The etch step (*O)3Si(OH) + HF(g) + NH3(g) → (*O)3SiF + H2O(g) + NH3(g) (HF replacing OH, with NH3 as the proton's relay) on α-quartz SiO2(10-10) with 7.6 vicinal silanols per 100 Å² (1.31 nm² surface cell) was studied in HSE06-D3(BJ)//r2SCAN+rVV10 with a CCSD(T) cluster correction (remark: r2SCAN+rVV10 missed its lab check on barriers; a higher saddle may lie on the way; a proton is already shared or passed in the adsorbed state; the saddle covers only a later part of the step), where its intrinsic activation barrier (referenced to the adsorbed reactants) equals 1.23 eV and its overall Ea (max. rise from any state to a later one, incl. desorption) equals 1.56 eV.
Within r2SCAN on HSE06 geometries, a pair made of a F dopant on an O site and an Y dopant on a Hf site in HZO (Pc, #7) (polar orthorhombic phase, Hf and Zr in alternate (001) planes, charge +1, spin 1/2, on the O site with 2 Hf and 1 Zr at a mean 2.11 Å, about C1 symmetry, nucleus: O with 2 Zr at 2.05 to 2.35 Å, 1 Hf at 2.14 Å and 1 O at 2.35 Å, 2.35 Å from the atom with the most spin) (remark: a lower, rearranged state exists) is found to have a quadrupolar coupling constant χ of oxygen-17 of -5.03 MHz and a Voronoi spin population of the atom of 0.322 electrons.